| formula | space group | system | functional | remark | result |
|---|---|---|---|---|---|
| monoclinic Au4Cu5Ti | C2/m | - | DFT-r2SCAN | - | E_f -0.1 eV per atom |
| ScAu4 | I4/m | - | WC | - | electronic density of states near the Fermi level (within about 0.2 eV) 0.285 states/eV per atom |
| cubic IrRhY2 | Fm-3m | substitutional Pd impurity at the Ir site (PdIr), sublattice concentration 1/8 | DFT-HSE06 | - | energy of substitution -0.1 eV |
| Cs2Na2Tl2BiSb | Pm | - | DFT-HSE06 | - | reciprocal of the direction-averaged inverse hole effective mass 0.398 m0; formation energy referenced to the R3m phases of CsNaTlBi and CsNaTlSb 0.552 meV/atom |
| PtS6SnTa | - | neutral S vacancy (VS) (next to 1 Pt and 2 Sn) in a sheet, 27-atom supercell, referenced to the pure elements | DFT-PBEsol | - | energy of formation 0.4 eV |
| Ba6Pt2PdAu | R3 | Cu substituting for Pt (site 1 of 2), 1 in 6 | DFT-r2SCAN | - | electronic density of states near the Fermi level (within about 0.4 eV) 0.607 states/eV per atom |
| tetragonal AgGaLa4 | P4/mcc | neutral Ga-on-La antisite (GaLa), 24 atoms/cell | OFR2 | - | electronic density of states near the Fermi level (within about 0.4 eV) 1.227 states/eV per atom |
| tetragonal GaGePt2Sr | P4/nmm | (100) surface plane, 6.5 Å thick layer | PET-OMat-S (machine-learned potential) | - | surface energy per unit area 0.7 J m⁻² |
| rhombohedral AgCu3 | R-3m | (11-20) surface plane, 4.0 Å thick layer | BEEF-vdW | - | electronic density of states near the Fermi level (within about 0.2 eV) 0.333 states/eV per atom |
| hexagonal Mo2Te8TiW | P-6m2 | - | r2SCAN+rVV10 | - | a-axis length 3.586 Å; c lattice constant 28.21 Å |
| tetragonal Ba4CuZn | P4/mmm | (101) surface plane, 11.5 Å thick layer | mBEEF | doubtful: it includes the strain energy of another functional's geometry | surface energy per unit area 0.4 J m⁻² |
| HfZr2Fe9 | R-3m | - | DFT-r2SCAN | - | density 8.436 g/cm^3; ⟨dNN⟩ 2.545 Å; a-axis length 4.953 Å; c lattice constant 24.00 Å; average distance d_avg from Fe to the 6 nearest atoms 2.462 Å |
| MoZnO4 | - | boron at the zinc position in a sheet, 1/6 substitution | DFT-HSE06 | doubtful | electron affinity 4.7 eV |
| monoclinic CdHgSeTe | Cm | substitutional Ag impurity at the Cd site (AgCd) (site 3 of 3), 11.1% Ag substitution | DFT-r2SCAN | - | a-axis length 19.55 Å; cell length b 4.483 Å; c lattice constant 8.999 Å; average of the 4 shortest interatomic distances from the doping site 2.734 Å; volume change per atom -0.780 % |
| MgCoF4 | Cmmm | O substituting for F (next to 1 Co and 2 Mg), under +1% of biaxial strain in the (001) plane ({001} on the underlying tetragonal axes), 12.5% O | HLE16 | - | net magnetic moment of the simulation cell (spin only) 7 Bohr magnetons; max. atomic spin moment ms 2.830 Bohr magnetons |
| orthorhombic Al3Ti2Zn | Cmmm | (100) surface plane, 5.8 Å thick layer | DFT-HSE06 | doubtful: it includes the strain energy of another functional's geometry | surface energy per unit area 2.0 J m⁻² |
| monoclinic N3NbSr2 | C2/c | (001) surface plane, 18.7 Å thick layer | PET-MAD-S 1.6 (machine-learned potential) | - | surface energy per unit area 1.0 J m⁻² |
| tetragonal AgAu2BaGa | I-4m2 | (100) surface plane, 6.7 Å thick layer | DFT-r2SCAN | - | ⟨dNN⟩ 2.808 Å; distance between the top and bottom atomic planes of the slab 4.635 Å; minimum distance between any two atoms 2.617 Å |
| RhPd2Pt6 | Immm | - | PET-OMat-S (machine-learned potential) | - | polycrystalline transverse sound velocity 1.676 km s⁻¹; Debye temperature derived from elastic moduli 227.1 K |
| orthorhombic S4SnV | Pmn21 | two-dimensional (2D) nanosheet, 2-layer stack | optB86b-vdW | - | magnetization M 0.1 μB/atom |
| cubic O6SnSr2Ti | Fm-3m | - | DFT-r2SCAN | - | average volume per atom 13 Å³/atom |
| rhombohedral GeSb2Te4 | R3m | substitutional Ti impurity at the Sb site (TiSb) (site 1 of 2), sublattice concentration 1/8 | r2SCAN+rVV10 | - | a-axis length 4.206 Å; c lattice constant 42.76 Å; average of the 6 shortest interatomic distances from the doping site 2.870 Å; volume change per atom -1.062 % |
| tetragonal Ga5PdSc | P4/mmm | neutral Pd vacancy (VPd), 28 atoms/cell | DFT-r2SCAN | - | electronic density of states near the Fermi level (within about 0.4 eV) 0.319 states/eV per atom |
| monoclinic CSi6Sn | Cm | (010) surface plane, 5.5 Å thick layer | DFT-PBEsol | - | electron affinity 4.8 eV |